Within PET-MAD-S 1.6 (machine-learned potential), NbW5Mo [Fmm2, no. 42] is found to have a cell volume per atom of 16 Å³ per atom.